First-principles data

cubic Ga7AlAs8 (F-43m, #216), Pt substituting for Ga, an ordered alloy, on the 4a site with 4 As neighbours at a mean 2.46 Å | DFT (r2SCAN) (remark: this charge state isn't settled) | nearest-neighbour Pt–As distance, charge state +1: 2.42 angstrom | Pt off-site displacement, q = +1: 0.09 angstrom